Calculated properties

Meep, on r2SCAN predicts that cubic TbBi (Pm3̄m, no. 221) has a wire-grid polarisation extinction ratio for 193 nm light of 10.8 dB and a wire-grid transmittance T at λ = 193 nm of 25 %.
r2SCAN gives a (100)-oriented surface of tetragonal SrPd₂Au₄ (I4/mmm, no. 139) an E_surf of 1.0 J/m2.
r2SCAN0 gives hexagonal Ca₃AgHf₃F₂₀ (P6₃/m, no. 176) a calculated bandgap of 4.3 eV.
r2SCAN gives Ti₂AlC MAX phase a product λ⟨ω²⟩ of EPC constant and mean square phonon frequency in r2SCAN, with any SOC correction of 291 meV² and a logarithmic average phonon frequency ω_log of 35.2 meV.